DFT results

HfSnS₂Se₂ (No. 8) was studied in optB88-vdW, where its mean atomic volume equals 25.6 Å³ per atom.